Relaxed structures from a DFT study of the ligand transfer F* + In(CH3)3 → CH3* + InF(CH3)2, which hands CH3 to a top Zr atom (originally bonded to 6 F) on β-ZrF4(-111)

They can include metastable forms and reference structures, such as a clean host or a free molecule. Learned potentials proposed many of the starting structures, and made any amorphous part.

A slab (C3F108H9InZr27), relaxed in r2SCAN+rVV10 with the first 40 atoms held:
148
Lattice="12.5928 0 0 -5.6259 14.2797 0 0 0 27.5" pbc="T T F"
F 6.562 5.092 6
F 6.148 13.282 6.017
F -0.37 8.184 6.238
F 1.135 10.67 6.421
F 6.27 8.835 6.526
F -0.159 4.394 6.559
F 0.443 13.901 6.705
F 3.51 0.959 6.776
F 0.489 1.557 6.794
F 4.364 11.042 6.801
F -3.847 11.376 6.829
F 8.179 2.036 6.931
F 2.119 6.652 6.933
F -2.265 6.295 7.135
F 5.268 2.695 7.272
Zr 12.093 0.12 7.498
Zr 0.02 9.569 7.461
F -1.667 10.677 7.642
F 10.385 1.208 7.726
Zr 5.885 4.556 7.659
F 4.163 5.598 7.713
Zr 5.387 9.849 7.846
Zr 4.942 0.502 7.925
Zr -1.109 5.087 8.024
F 9.955 3.728 8.215
F 3.912 8.376 8.154
F -2.123 13.208 8.306
F -4.617 13.315 8.34
F 6.993 10.913 8.529
F 7.528 3.866 8.616
F 1.436 8.527 8.563
Zr -3.421 11.593 8.655
F 5.202 13.104 8.728
Zr 8.681 2.07 8.759
F 0.542 6.084 8.799
Zr 2.582 6.747 8.757
F -1.248 8.412 8.835
F 6.688 1.378 8.873
F 6.454 6.139 8.859
F 0.396 10.797 9.154
F -0.286 3.618 9.374
F 6.237 8.63 9.388
F -3.39 9.617 9.409
F 8.813 0.09 9.457
F -0.175 0.946 9.49
F 4.385 10.837 9.535
F 0.053 13.405 9.458
F 4.036 1.557 9.574
F 5.004 3.987 9.562
F 2.632 4.787 9.67
F -1.974 6.067 9.757
F 4.329 6.799 10.074
F 8.288 7.301 10.12
F 10.352 2.16 10.189
F -1.775 11.552 10.2
F 2.133 12.136 10.215
F 1.719 2.492 10.366
Zr -2.41 7.981 10.42
Zr 4.068 12.682 10.377
F -4.298 12.058 10.565
Zr 6.238 7.145 10.744
F 7.936 2.609 10.805
Zr 3.603 3.18 10.757
F 1.889 7.283 10.815
Zr 0.123 11.92 10.841
Zr -0.321 2.312 10.969
F -0.486 7.866 11.15
F 5.936 13.001 11.081
F 6.815 5.134 11.188
F 0.705 9.959 11.454
F 5.571 2.794 11.634
F -0.868 4.244 11.71
F 5.585 8.876 11.719
F -2.56 9.356 11.847
F -0.479 13.787 11.843
F 0.379 0.548 11.91
F 3.598 14.043 11.903
F 4.1 11.384 12.011
F 9.224 4.295 12.139
F 3.476 4.605 12.15
F -2.525 6.694 12.145
F 3.432 1.724 12.199
F 2.973 9.048 12.331
F -3.085 13.62 12.256
F 5.085 6.555 12.417
F 7.531 7.255 12.395
Zr -5.021 12.81 12.415
F 10.88 1.85 12.536
Zr 7.267 3.619 12.466
Zr 1.092 8.209 12.504
F 1.402 12.105 12.525
F 0.918 2.853 12.649
F -1.03 11.433 12.585
F 6.462 11.09 12.702
F -3.714 11.205 12.996
F -0.108 6.508 13.2
Zr -1.733 5.138 13.328
F 8.119 1.994 13.417
F 2.352 6.731 13.419
Zr 4.851 9.881 13.435
Zr 4.089 0.077 13.502
F 5.546 4.219 13.638
F -0.817 8.883 13.555
F 5.524 13.53 13.564
Zr 9.786 0.641 13.82
F 7.808 5.091 13.894
Zr -2.171 10.378 13.962
Zr 4.081 5.754 14.053
F 6.654 8.768 14.122
F 1.369 9.638 14.073
F 5.122 1.524 14.214
F -3.383 8.693 14.182
F 4.232 8.187 14.316
F -4.77 13.132 14.275
F 2.776 13.477 14.323
F 10.165 3.656 14.363
F 2.812 4.038 14.446
F 3.348 10.974 14.395
F 0.18 13.371 14.381
F 2.493 1.139 14.518
F -0.067 4.382 14.48
Zr 7.824 7.142 14.491
F -2.196 12.739 14.485
Zr 1.428 11.726 14.584
F -0.359 1.543 14.707
Zr 1.183 2.733 14.748
F 9.837 6.314 14.665
F 5.938 6.384 14.88
H 6.846 10.817 15.032
F -0.473 10.945 15.081
C 5.81 10.84 15.384
H 5.425 11.838 15.579
F 9.772 1.019 15.66
F -3.101 10.656 15.711
F 3.596 6.009 15.856
H 5.57 10.105 16.155
F 7.95 7.394 16.359
F 1.75 11.922 16.43
F 1.302 2.925 16.621
H -3.713 13.747 16.561
H -5.47 13.981 16.61
In 7.735 11.397 17.102
C -4.624 13.513 17.108
H -4.548 13.866 18.135
H 6.902 9.03 18.151
H 8.668 9.107 18.157
C 7.758 9.67 18.351
H 7.741 9.993 19.392

A slab (C3F108H9InZr27), relaxed in r2SCAN+rVV10 with the first 40 atoms held:
148
Lattice="12.5928 0 0 -5.6259 14.2797 0 0 0 27.5" pbc="T T F"
F 6.562 5.092 6
F 6.148 13.282 6.017
F -0.37 8.184 6.238
F 1.135 10.67 6.421
F 6.27 8.835 6.526
F -0.159 4.394 6.559
F 0.443 13.901 6.705
F 3.51 0.959 6.776
F 0.489 1.557 6.794
F 4.364 11.042 6.801
F -3.847 11.376 6.829
F 8.179 2.036 6.931
F 2.119 6.652 6.933
F -2.265 6.295 7.135
F 5.268 2.695 7.272
Zr 12.093 0.12 7.498
Zr 0.02 9.569 7.461
F -1.667 10.677 7.642
F 10.385 1.208 7.726
Zr 5.885 4.556 7.659
F 4.163 5.598 7.713
Zr 5.387 9.849 7.846
Zr 4.942 0.502 7.925
Zr -1.109 5.087 8.024
F 9.955 3.728 8.215
F 3.912 8.376 8.154
F -2.123 13.208 8.306
F -4.617 13.315 8.34
F 6.993 10.913 8.529
F 7.528 3.866 8.616
F 1.436 8.527 8.563
Zr -3.421 11.593 8.655
F 5.202 13.104 8.728
Zr 8.681 2.07 8.759
F 0.542 6.084 8.799
Zr 2.582 6.747 8.757
F -1.248 8.412 8.835
F 6.688 1.378 8.873
F 6.454 6.139 8.859
F 0.396 10.797 9.154
F -0.286 3.618 9.374
F 6.238 8.63 9.388
F -3.39 9.617 9.409
F 8.813 0.09 9.457
F -0.175 0.946 9.49
F 4.385 10.837 9.534
F 0.053 13.405 9.458
F 4.036 1.558 9.573
F 5.004 3.987 9.562
F 2.632 4.787 9.669
F -1.974 6.067 9.757
F 4.329 6.799 10.075
F 8.289 7.3 10.118
F 10.352 2.16 10.19
F -1.775 11.552 10.2
F 2.133 12.136 10.215
F 1.719 2.493 10.366
Zr -2.41 7.981 10.42
Zr 4.067 12.682 10.377
F -4.298 12.058 10.565
Zr 6.238 7.144 10.744
F 7.936 2.609 10.805
Zr 3.603 3.18 10.757
F 1.889 7.284 10.815
Zr 0.123 11.92 10.841
Zr -0.321 2.312 10.969
F -0.486 7.867 11.15
F 5.936 12.999 11.081
F 6.815 5.133 11.188
F 0.705 9.959 11.454
F 5.571 2.794 11.633
F -0.868 4.243 11.71
F 5.585 8.877 11.717
F -2.561 9.356 11.847
F -0.479 13.786 11.843
F 0.378 0.547 11.91
F 3.597 14.042 11.902
F 4.099 11.384 12.011
F 9.224 4.294 12.14
F 3.478 4.607 12.148
F -2.524 6.694 12.144
F 3.432 1.725 12.199
F 2.974 9.048 12.332
F -3.086 13.621 12.257
F 5.087 6.556 12.418
F 7.533 7.256 12.394
Zr -5.022 12.81 12.415
F 10.88 1.849 12.538
Zr 7.266 3.619 12.466
Zr 1.091 8.208 12.504
F 1.402 12.105 12.525
F 0.918 2.852 12.649
F -1.031 11.433 12.585
F 6.46 11.09 12.705
F -3.715 11.205 12.995
F -0.109 6.508 13.2
Zr -1.733 5.138 13.328
F 8.118 1.993 13.417
F 2.351 6.731 13.418
Zr 4.85 9.879 13.433
Zr 4.09 0.077 13.502
F 5.546 4.22 13.638
F -0.819 8.883 13.555
F 5.523 13.53 13.564
Zr 9.784 0.64 13.819
F 7.808 5.091 13.893
Zr -2.172 10.378 13.962
Zr 4.081 5.757 14.053
F 6.652 8.766 14.12
F 1.368 9.636 14.074
F 5.125 1.524 14.211
F -3.385 8.694 14.182
F 4.231 8.183 14.316
F -4.771 13.13 14.276
F 2.776 13.475 14.324
F 10.165 3.657 14.364
F 2.813 4.04 14.444
F 3.347 10.972 14.395
F 0.18 13.37 14.382
F 2.496 1.141 14.519
F -0.066 4.382 14.479
Zr 7.824 7.141 14.491
F -2.196 12.74 14.484
Zr 1.428 11.725 14.584
F -0.355 1.543 14.71
Zr 1.184 2.735 14.749
F 9.836 6.315 14.664
F 5.938 6.382 14.882
H 6.846 10.801 15.037
F -0.474 10.945 15.081
C 5.81 10.84 15.382
H 5.435 11.845 15.563
F 9.772 1.021 15.659
F -3.105 10.659 15.708
F 3.595 6.01 15.857
H 5.556 10.117 16.159
F 7.951 7.397 16.358
F 1.75 11.92 16.431
F 1.305 2.931 16.621
H -3.724 13.753 16.554
H -5.48 13.987 16.617
In 7.729 11.401 17.1
C -4.63 13.517 17.107
H 6.916 9.016 18.125
H -4.547 13.868 18.135
H 8.679 9.13 18.184
C 7.751 9.674 18.349
H 7.696 9.996 19.389

A slab (C3F108H9InZr27), relaxed in r2SCAN+rVV10 with the first 40 atoms held:
148
Lattice="12.5928 0 0 -5.6259 14.2797 0 0 0 27.5" pbc="T T F"
F 6.562 5.092 6
F 6.148 13.282 6.017
F -0.37 8.184 6.238
F 1.135 10.67 6.421
F 6.27 8.835 6.526
F -0.159 4.394 6.559
F 0.443 13.901 6.705
F 3.51 0.959 6.776
F 0.489 1.557 6.794
F 4.364 11.042 6.801
F -3.847 11.376 6.829
F 8.179 2.036 6.931
F 2.119 6.652 6.933
F -2.265 6.295 7.135
F 5.268 2.695 7.272
Zr 12.093 0.12 7.498
Zr 0.02 9.569 7.461
F -1.667 10.677 7.642
F 10.385 1.208 7.726
Zr 5.885 4.556 7.659
F 4.163 5.598 7.713
Zr 5.387 9.849 7.846
Zr 4.942 0.502 7.925
Zr -1.109 5.087 8.024
F 9.955 3.728 8.215
F 3.912 8.376 8.154
F -2.123 13.208 8.306
F -4.617 13.315 8.34
F 6.993 10.913 8.529
F 7.528 3.866 8.616
F 1.436 8.527 8.563
Zr -3.421 11.593 8.655
F 5.202 13.104 8.728
Zr 8.681 2.07 8.759
F 0.542 6.084 8.799
Zr 2.582 6.747 8.757
F -1.248 8.412 8.835
F 6.688 1.378 8.873
F 6.454 6.139 8.859
F 0.396 10.797 9.154
F 6.279 8.597 9.336
F -0.284 3.622 9.379
F -3.407 9.603 9.394
F 8.812 0.097 9.464
F -0.176 0.949 9.478
F 4.398 10.833 9.531
F 0.051 13.415 9.465
F 4.044 1.561 9.573
F 5.012 3.987 9.568
F 2.643 4.789 9.677
F -1.962 6.073 9.757
F 4.334 6.816 10.071
F 8.292 7.265 10.135
F 10.352 2.157 10.182
F -1.765 11.544 10.172
F 2.147 12.142 10.18
F 1.727 2.491 10.363
Zr -2.416 7.994 10.415
Zr 4.074 12.69 10.381
F -4.277 12.042 10.613
Zr 6.252 7.14 10.716
F 7.937 2.639 10.808
Zr 3.612 3.167 10.762
F 1.869 7.267 10.806
Zr 0.132 11.918 10.835
Zr -0.318 2.308 10.963
F -0.483 7.899 11.133
F 5.953 12.782 11.119
F 6.805 5.164 11.221
F 0.801 9.951 11.434
F 5.638 8.975 11.607
F 5.586 2.814 11.652
F -0.865 4.246 11.727
F -2.542 9.366 11.828
F -0.491 13.796 11.849
F 0.307 0.485 11.876
F 3.723 14.065 11.899
F 4.019 11.32 11.984
F 9.224 4.312 12.139
F 3.511 4.626 12.14
F -2.542 6.714 12.132
F 3.449 1.72 12.198
F 3.119 8.944 12.193
F -3.1 13.621 12.311
F 5.054 6.645 12.412
F 7.458 7.392 12.411
F 10.881 1.925 12.529
Zr 7.283 3.626 12.487
Zr 1.07 8.193 12.491
F -1.007 11.43 12.529
F 1.441 12.144 12.491
Zr 7.557 12.769 12.517
F 0.922 2.798 12.64
F -0.118 6.506 13.134
F 6.293 11.139 13.108
F -3.76 11.183 13.09
Zr -1.757 5.164 13.331
Zr 4.728 9.73 13.273
F 8.159 2.011 13.413
F 2.332 6.699 13.367
Zr 4.104 0.045 13.527
F -0.721 8.903 13.528
F 5.581 13.567 13.588
F 5.534 4.241 13.651
F 7.775 5.181 13.848
Zr 9.892 0.712 13.871
F 1.594 9.698 13.921
Zr 4.07 5.748 14.017
Zr -2.107 10.393 14.006
F 9.109 8.754 14.107
F 5.123 1.517 14.203
F 6.452 8.893 14.231
F 4.1 8.134 14.318
F -4.709 13.273 14.314
F 2.884 13.493 14.284
F 10.124 3.704 14.386
F 2.761 4.047 14.412
F -0.08 4.371 14.433
F 0.257 13.388 14.368
F 2.504 1.159 14.527
Zr 7.786 7.236 14.512
F 3.645 10.974 14.475
F -2.131 12.646 14.48
F 9.788 6.374 14.636
Zr 1.586 11.778 14.556
F -0.46 1.575 14.689
Zr 1.157 2.715 14.74
F 5.89 6.431 14.852
F -0.246 10.97 14.953
H 0.772 6.783 15.52
F 9.698 1.112 15.687
F -2.593 10.373 15.819
F 3.574 5.96 15.856
H 0.483 8.493 15.92
C 0.669 7.503 16.336
F 7.883 7.458 16.367
F 1.903 11.936 16.398
F 1.261 2.959 16.6
H 3.663 9.822 16.8
H -0.203 7.208 16.924
H 4.893 8.546 16.947
C 3.997 8.976 17.4
In 2.488 7.418 17.556
H 4.27 9.347 18.389
H 2.153 4.945 18.677
C 2.598 5.865 19.058
H 3.633 5.669 19.339
H 2.052 6.159 19.955

A slab (CF107H3Zr27), relaxed in r2SCAN+rVV10 with the first 40 atoms held:
138
Lattice="12.5928 0 0 -5.6259 14.2797 0 0 0 27.5" pbc="T T F"
F 6.562 5.092 6
F 6.148 13.282 6.017
F -0.37 8.184 6.238
F 1.135 10.67 6.421
F 6.27 8.835 6.526
F -0.159 4.394 6.559
F 0.443 13.901 6.705
F 3.51 0.959 6.776
F 0.489 1.557 6.794
F 4.364 11.042 6.801
F -3.847 11.376 6.829
F 8.179 2.036 6.931
F 2.119 6.652 6.933
F -2.265 6.295 7.135
F 5.268 2.695 7.272
Zr 12.093 0.12 7.498
Zr 0.02 9.569 7.461
F -1.667 10.677 7.642
F 10.385 1.208 7.726
Zr 5.885 4.556 7.659
F 4.163 5.598 7.713
Zr 5.387 9.849 7.846
Zr 4.942 0.502 7.925
Zr -1.109 5.087 8.024
F 9.955 3.728 8.215
F 3.912 8.376 8.154
F -2.123 13.208 8.306
F -4.617 13.315 8.34
F 6.993 10.913 8.529
F 7.528 3.866 8.616
F 1.436 8.527 8.563
Zr -3.421 11.593 8.655
F 5.202 13.104 8.728
Zr 8.681 2.07 8.759
F 0.542 6.084 8.799
Zr 2.582 6.747 8.757
F -1.248 8.412 8.835
F 6.688 1.378 8.873
F 6.454 6.139 8.859
F 0.396 10.797 9.154
F -0.263 3.609 9.349
F 6.277 8.59 9.329
F -3.405 9.607 9.404
F 8.813 0.096 9.463
F -0.19 0.928 9.49
F 4.405 10.836 9.537
F 0.058 13.411 9.459
F 4.064 1.545 9.593
F 5.003 3.979 9.565
F 2.634 4.785 9.677
F -1.963 6.077 9.751
F 4.333 6.814 10.073
F 8.293 7.268 10.134
F 10.35 2.169 10.174
F -1.762 11.548 10.173
F 2.153 12.141 10.18
F 1.742 2.453 10.323
Zr -2.414 7.992 10.418
Zr 4.08 12.697 10.382
F -4.272 12.052 10.615
Zr 6.248 7.14 10.718
F 7.929 2.633 10.807
Zr 3.604 3.162 10.765
F 1.875 7.262 10.808
Zr 0.137 11.921 10.831
Zr -0.311 2.322 10.946
F -0.477 7.89 11.137
F 5.962 12.807 11.118
F 6.784 5.162 11.227
F 0.8 9.952 11.439
F 5.659 8.991 11.595
F 5.578 2.804 11.654
F -0.91 4.274 11.666
F -2.518 9.37 11.833
F -0.477 13.804 11.843
F 0.332 0.513 11.899
F 3.73 14.079 11.895
F 4.024 11.334 11.988
F 9.206 4.313 12.131
F 3.526 4.638 12.124
F -2.533 6.713 12.127
F 3.431 1.733 12.23
F 3.131 8.948 12.187
F -3.086 13.624 12.321
F 5.049 6.683 12.425
F 7.469 7.389 12.405
F 10.888 1.942 12.517
Zr 7.277 3.62 12.486
Zr 1.079 8.19 12.485
F -1 11.441 12.529
F 1.449 12.142 12.491
Zr -5.028 12.782 12.515
F 0.913 2.901 12.564
F -3.752 11.19 13.087
F 6.304 11.152 13.103
F -0.114 6.529 13.176
Zr -1.75 5.142 13.317
Zr 4.742 9.734 13.261
F 8.16 2.005 13.411
F 2.341 6.724 13.389
Zr 4.126 0.041 13.528
F -0.708 8.906 13.553
F 5.587 13.569 13.576
F 5.541 4.232 13.657
F 7.774 5.18 13.849
Zr 9.908 0.725 13.862
F 1.604 9.681 13.935
Zr 4.071 5.733 14.03
Zr -2.098 10.397 13.998
F 9.125 8.752 14.105
F 5.138 1.517 14.209
F 6.475 8.899 14.217
F -4.705 13.27 14.319
F 2.902 13.498 14.278
F 10.104 3.692 14.375
F 2.792 3.988 14.379
F -0.097 4.347 14.367
F 4.106 8.202 14.362
F 0.275 13.391 14.362
Zr 7.794 7.231 14.5
F 3.657 10.975 14.484
Zr 1.607 11.778 14.55
F -2.116 12.648 14.487
F 2.542 1.12 14.597
F 9.8 6.364 14.624
F -0.439 1.543 14.651
Zr 1.187 2.673 14.697
F 5.895 6.444 14.844
F -0.228 10.977 14.946
F 9.727 1.109 15.686
F 3.566 5.923 15.832
F -2.576 10.372 15.816
F 7.905 7.45 16.357
F 1.911 11.965 16.392
C 1.075 3.232 16.801
H 1.558 4.186 17.029
H 0.045 3.258 17.168
H 1.607 2.441 17.352

A slab (C3F108H9InZr27), relaxed in r2SCAN+rVV10 with the first 40 atoms held:
148
Lattice="12.5928 0 0 -5.6259 14.2797 0 0 0 27.5" pbc="T T F"
F 6.562 5.092 6
F 6.148 13.282 6.017
F -0.37 8.184 6.238
F 1.135 10.67 6.421
F 6.27 8.835 6.526
F -0.159 4.394 6.559
F 0.443 13.901 6.705
F 3.51 0.959 6.776
F 0.489 1.557 6.794
F 4.364 11.042 6.801
F -3.847 11.376 6.829
F 8.179 2.036 6.931
F 2.119 6.652 6.933
F -2.265 6.295 7.135
F 5.268 2.695 7.272
Zr 12.093 0.12 7.498
Zr 0.02 9.569 7.461
F -1.667 10.677 7.642
F 10.385 1.208 7.726
Zr 5.885 4.556 7.659
F 4.163 5.598 7.713
Zr 5.387 9.849 7.846
Zr 4.942 0.502 7.925
Zr -1.109 5.087 8.024
F 9.955 3.728 8.215
F 3.912 8.376 8.154
F -2.123 13.208 8.306
F -4.617 13.315 8.34
F 6.993 10.913 8.529
F 7.528 3.866 8.616
F 1.436 8.527 8.563
Zr -3.421 11.593 8.655
F 5.202 13.104 8.728
Zr 8.681 2.07 8.759
F 0.542 6.084 8.799
Zr 2.582 6.747 8.757
F -1.248 8.412 8.835
F 6.688 1.378 8.873
F 6.454 6.139 8.859
F 0.396 10.797 9.154
F 6.271 8.594 9.343
F -0.298 3.631 9.394
F -3.408 9.601 9.401
F 8.804 0.092 9.462
F -0.144 0.983 9.465
F 3.998 1.58 9.536
F 4.393 10.83 9.531
F 0.048 13.421 9.467
F 5.017 3.992 9.56
F 2.648 4.789 9.665
F -1.968 6.082 9.759
F 10.35 2.147 10.148
F 4.328 6.811 10.085
F 8.283 7.269 10.149
F -1.765 11.536 10.165
F 2.144 12.14 10.18
Zr -2.419 7.997 10.417
Zr 4.07 12.695 10.388
F 1.704 2.552 10.454
F -4.267 12.036 10.617
Zr 3.619 3.168 10.747
Zr 6.24 7.14 10.722
F 7.935 2.624 10.799
F 1.861 7.237 10.825
Zr 0.129 11.919 10.832
Zr -0.336 2.306 10.992
F -0.487 7.908 11.144
F 5.952 12.673 11.119
F 6.76 5.165 11.238
F 0.819 9.944 11.437
F 5.59 2.821 11.628
F 5.639 8.967 11.623
F -0.837 4.261 11.728
F 0.209 0.431 11.845
F -2.546 9.358 11.85
F -0.524 13.772 11.845
F 3.78 14.063 11.897
F 3.979 11.303 11.993
F 3.475 1.708 12.147
F 9.204 4.336 12.071
F 3.504 4.641 12.13
F -2.545 6.727 12.136
F 3.125 8.898 12.2
F -3.133 13.637 12.306
F 7.444 7.378 12.415
F 10.782 1.978 12.47
Zr 7.296 3.6 12.473
F 5.006 6.661 12.458
Zr 1.074 8.191 12.492
F -1.005 11.396 12.513
F 1.428 12.156 12.487
Zr 7.544 12.756 12.521
F 0.818 2.645 12.765
F -3.769 11.174 13.104
F -0.109 6.518 13.163
F 6.286 11.131 13.157
Zr -1.799 5.14 13.31
Zr 4.706 9.745 13.279
F 8.15 1.997 13.396
F 2.359 6.711 13.448
Zr 4.08 0.076 13.52
F 5.541 4.199 13.65
F -0.715 8.893 13.567
F 5.566 13.548 13.62
F 7.755 5.194 13.824
Zr 9.954 0.768 13.923
F 1.606 9.705 13.92
Zr 4.061 5.645 13.993
Zr -2.099 10.397 14.001
F 5.183 1.524 14.131
F 9.097 8.748 14.142
F 6.454 8.862 14.242
F -4.712 13.29 14.313
F 2.898 13.509 14.281
F 9.966 3.721 14.352
F 2.845 3.976 14.415
F -0.238 4.354 14.422
F 0.253 13.405 14.383
F 2.564 1.214 14.453
Zr 7.765 7.229 14.504
F 4.063 8.3 14.455
F 3.649 11.013 14.499
Zr 1.604 11.826 14.549
F -2.127 12.636 14.451
F 11.857 1.642 14.641
F 9.782 6.376 14.639
Zr 1.077 2.681 14.914
F 5.828 6.404 14.853
F -0.23 10.983 14.934
H 0.141 6.824 15.606
F 9.547 1.136 15.723
F -2.555 10.359 15.831
F 3.523 5.948 15.883
H 1.288 8.118 16.039
H 0.91 0.317 16.406
F 1.244 4.038 16.433
C 0.643 7.33 16.429
F 7.843 7.376 16.377
F 1.885 11.92 16.41
C 1.02 1.366 16.682
H -0.098 7.769 17.094
H 1.953 1.5 17.244
H 0.183 1.666 17.321
In 1.866 5.906 17.411
H 3.482 4.14 18.544
C 2.956 4.991 18.975
H 3.675 5.687 19.403
H 2.283 4.64 19.755
